First-principles data

2H-phase WSe2 (P63/mmc) with 12.5% substitution of V for W (dopant density 2.0×10²¹ cm⁻³), bulk layered crystal, periodic array of neutral dopants, at the undoped r2SCAN+rVV10 lattice, no spin-orbit coupling by r2SCAN on r2SCAN+rVV10 geometries (remark: not checked against measurements) → mean energy of the minority-spin V d level in the valence band (above the valence band edge) -0.47 eV, bottom of the minority-spin V d level in the valence band (above the valence band edge) -0.88 eV, top of the minority-spin V d level in the valence band (above the valence band edge) 0.06 eV, filling of the minority-spin V d level in the valence band 59 %, share on V of the minority-spin V d level in the valence band 28 %